1T-HfS2 in P-3m1 (+1.5% biaxial strain in the (0001) plane) was studied in rev-vdW-DF2, where its lowest optical phonon at the zone centre (negative if imaginary) equals 149.4 cm⁻¹.
Within DFT-r2SCAN, NaLi3Sr2Te4 in Cm is found to have a lowest optical phonon at the zone centre (negative if imaginary) of 52.35 cm⁻¹, a mean electronic relative permittivity of 4.811 and a long-wavelength refractive index (mean over directions) of 2.193.